{"formula": "monoclinic Ge2ZrTiO8", "sg": "P2", "case": "(001) biaxial strain, ε = +0.75%", "xc": "PBE", "remark": "doubtful", "hole effective mass mh* harmonically averaged over directions [m_e]": 3.141}
{"formula": "trigonal NiCd2MgO4", "sg": "P3m1", "xc": "PBEsol", "E_form [eV atom⁻¹]": -1.24}